Computed values

Crystal; Symmetry; Functional; Remark; Result
SnNbTi; #63; r2SCAN; -; bulk modulus B0 134 GPa
AgCsO; #139; the study of doping limits (r2SCAN, against HSE06's band edges); -; "p-type Fermi-level pinning energy above the valence-band maximum 0.01 eV; upper limit of the Fermi level under n-type doping, measured down from the CBM 0.18 eV"
TbCsS2; #194; r2SCAN; -; V/N 29.3 A^3/atom
ZnCN2; R-3m; the study of doping limits (r2SCAN, against HSE06's band edges); -; "upper limit of the Fermi level under n-type doping, measured down from the CBM 0.83 eV; p-type Fermi-level pinning energy above the valence-band maximum 1.00 eV"
CuPd3Hf2 (1 0 3); #99; RPBE; -; hydrogen adsorption energy calculated with the RPBE functional -0.92 eV
SrAs2O6; P-31m; r2SCAN+rVV10, averaged at 300 K; -; average hole effective mass 6.28 m_e
SnNi16Si15O48; #1; r2SCAN+U; -; magnetic moment per atom 0.00 Bohr magnetons per atom
BeCd3Te4; #215; the study of doping limits (r2SCAN+rVV10, against HSE06's band edges); -; "upper limit of the Fermi level under n-type doping, measured down from the CBM 0.39 eV; p-type Fermi-level pinning energy above the valence-band maximum -0.40 eV; max(n-type doping limit below CBM, p-type doping limit above VBM) 0.39 eV"
thulium oxysulfide; #164; HSE06; 4f levels left out; calculated band gap 4.18 eV
FeSm2SrSe5; #140; r2SCAN; -; V/N 25.2 A^3/atom
lithium zinc nitride (1 1 0); #216; r2SCAN; -; IP 3.57 eV
Cu2Mg2Sr; #12; r2SCAN; -; "shear elastic modulus 21 GPa; Young's modulus 54 GPa"